{"compound": "triclinic AsNbO5", "space_group": "P-1", "system": "compare: structure", "method": "LDA against the same structure relaxed again", "energy in LDA above the lower structure in its try's report [meV per atom]": 13}